Computed values

When rhombohedral CaReF6 [R-3] (-2.4% uniaxial strain along [0001]) is calculated with SevenNet-0 (machine-learned potential) (remark: doubtful), the strain energy is 0.652 meV/atom and the σ (uniaxial, tension positive) is -0.438 GPa.
We ran BEEF-vdW on monoclinic Pt3TiTeSe7 [Cm] (+1.6% biaxial strain in the (001) plane) (remark: doubtful: it relaxed to a cell whose proportions differ from the given one's by over 8%) and found that its strain energy is 1.766 meV/atom and its average in-plane stress (tensile positive) is 0.756 GPa.
When monoclinic Ag5Au2 [C2/m] (-1% biaxial strain in the (100) plane) is calculated with EAM (force field), the strain energy is 1.401 meV/atom and the average in-plane stress (tensile positive) is -1.330 GPa.
We ran SOGGA on orthorhombic PbSnSeTe [Pmm2] (+2.4% biaxial strain in the (001) plane, other dimensions held) and found that its strain energy is 11.69 meV/atom and its average in-plane stress (tensile positive) is 2.545 GPa.
We ran r2SCAN on Ga4NP2As [Cm] (+3% uniaxial strain along [001]) and found that its strain energy is 7.669 meV/atom and its σ (uniaxial, tension positive) is 4.502 GPa.
When tetragonal HfZr2Pt4Bi4 [I-42m] (+2.25% shear strain between [100] and [001]) is calculated with HSE06, the strain energy is 1.980 meV/atom and the shearing stress is 1.157 GPa.
When rhombohedral In2Ga3As2Sb3 [R3m] (+1.6% biaxial strain in the (0001) plane) is calculated with PBEsol, the strain energy is 4.626 meV/atom and the average in-plane stress (tensile positive) is 1.644 GPa.
We ran PET-OMat-S+D3(BJ) (machine-learned potential) on tetragonal La8As4Sb3P [I4/mmm] (+4.5% uniaxial strain along [001]) and found that its strain energy is 24.25 meV/atom and its σ (uniaxial, tension positive) is 5.273 GPa.